LaLu0.25Rh0.75O3 (Pnma), random alloy by hybrid DFT (HSE06) => calculated band-gap energy 2.40 eV